[DFT (LDA)] Y-substituted wurtzite AlN (16.7% cation-site substitution), (0001) thin film under 0% biaxial strain, one quasirandom Al₄₀Y₈N₄₈ supercell, monodomain state (remark: the same calculation in r2SCAN+rVV10 missed its lab check): piezoelectric modulus d33,f of a laterally clamped film along the surface normal = 7.13 pm/V
[r²SCAN+rVV10] amorphous HfSiO4, reaction Hf-O + H2 → Hf-H + H-O of one molecule with one Hf-O bond, at one 2.24 Å bond picked as typical, with the attacked Hf bonded to 6 O, and the leaving O to 1 Si and 2 Hf at angles of 104° and 127° to the bond (remark: not checked against measurements; a learned potential made the glass; the search is unsure in glasses with a metal): pre-reactive complex energy relative to the separated reactants (free molecule and empty glass) = -0.08 eV
[rev-vdW-DF2//r²SCAN+rVV10] InMe3 adsorbed on bare β-Si3N4(0001), coverage 0.67 per nm², intact (remark: not checked against measurements; partly dissociated, with a bond stretched by over 18%; the surface is metastable, as it has a lower form; at best metastable, as a reacted form is lower in r2SCAN+rVV10): binding energy to the surface (negative if bound) = -2.95 eV
[LAK on r²SCAN geometries] amorphous InGaZnO4 of low density (5.24 g/cm³), O atom (bonded to 2 Ga and 1 Zn; 3.79 Å from the defect) at an O vacancy holding two H (charge 0; as two H on metals; the missing O was bonded to 2 Ga and 1 Zn; nearest metals Ga at 1.7 Å, Ga at 1.9 Å, Zn at 3.4 Å, In at 3.9 Å and Ga at 4.1 Å) (remark: such values missed their lab check; a learned potential made the glass): ¹⁷O quadrupole coupling C_Q (eQV_zz/h) = 4.87 MHz
[DFT (r2SCAN)] N on O's site with added H near the interface of amorphous Al2O3 on bixbyite In2O3(001), 7.2 Å into the bixbyite In2O3 from interface 1 (remark: one site in one model; not checked against measurements): reaction energy ΔE for passivation with a reservoir of H₂ molecules and the Fermi level in the middle of the bixbyite In₂O₃ band gap (exothermic if ΔE < 0) = -1.86 eV
[optB88-vdW//rev-vdW-DF2] (CH₃)₃CNH₂* → (CH₃)₃CNH* + H* on the Si-terminated (101̄1) surface of hexagonal MoSi₂ (remark: not checked against measurements): reaction energy at infinite separation of the adsorbed species = -0.58 eV
[RPBE//rev-vdW-DF2] reaction Ti(N(CH3)2)2(NH2)(Cp)* → Ti(N(CH3)2)2Cp(NH)* + H* on N/Ti-terminated TiN(100): reaction barrier measured from the adsorbed reactant = 1.20 eV
[rev-vdW-DF2] elementary step *BCl → *B + *Cl on Rh(211): transition-state B–Cl bond length for the bond being broken = 2.12 Å, rigid-slab imaginary frequency at the first-order saddle point, given as a positive number = 101 cm^-1, net atomic Bader charges summed over the adsorbate in the transition state = -0.01 e, zero-point energy contribution to the forward activation barrier = -0.01 eV
[ωB97M-V//ωB97X-D3(BJ)] gas-phase dissociative electron attachment e⁻ + Mn(MeCp)(CO)3 → Mn(MeCp)(CO)2⁻ + CO (remark: not checked against measurements; the double hybrid and the other functionals disagree): minimum energy thermochemically required for the reaction at 0 K = 0.66 eV
[optB88-vdW on rev-vdW-DF2 geometries] pristine anatase TiO₂(101), ordered monolayer of the alcohol C4H10O (R-OH → RO* + H*, R = butyl, H* on a surface anion) (remark: this kind of calculation missed its lab check; at one density or more, protons moved, so the layer isn't quite the equation's product): molecular areal density of lowest energy per molecule (candidates 2.58, 3.45 and 5.17) = 2.58 molecules/nm²
[CCSD(T)//ωB97X-D3(BJ)] gas-phase dissociative electron attachment e⁻ + HfCl(OEt) → Hf(OEt) + Cl⁻ (remark: not checked against measurements; the spin-orbit correction may lower a closed shell slightly too much): minimum energy thermochemically required for the reaction at 0 K = 1.72 eV
[PW6B95-D3(BJ)//ωB97X-D3(BJ)] reactant complex (RC) for the ligand-exchange reaction MoOF₄ + AlCl₃ → MoOClF₃ + AlCl₂F in the gas phase, in the singlet electronic state (remark: not checked against measurements): H − H(separated reactants) at 298 K = -57.1 kJ/mol
[PBEsol on r²SCAN geometries] ZnTe [F-43m], Al on Zn's site at the coherent twin boundary on (111), a rotation twin, charge +1 (remark: not checked against measurements): dopant segregation energy at the site closest to the fault plane, taken from the side of the polar fault with the lower dopant energy, negative values meaning segregation is favored = -0.003 eV, minimum segregation energy over sites near the planar fault, for the side of the polar fault on which the defect has the lower energy, negative if bound to the fault = -0.004 eV
[DFT (r2SCAN)] Ta [Im3̄m], Ru_Ta center (remark: the same calculation in PBEsol missed its lab check): diagonal component of the isotropic elastic dipole tensor, P_11 = P_22 = P_33 (positive for lattice expansion) = -7.0 eV
[ωB97M-V//ωB97X-D3(BJ)] gas-phase dissociation CuCp(SMe2)⁺ → CuCp⁺ + Me2S (remark: not checked against measurements): energy change on dissociation at 0 K = 2.21 eV
[B2GP-PLYP-D3(BJ)//ωB97X-D3(BJ)] electron-induced dipolar dissociation of gaseous CH₂ClBr into Cl⁻ and CH₂Br⁺ (remark: not checked against measurements): minimum energy thermochemically required for the reaction at 0 K = 8.35 eV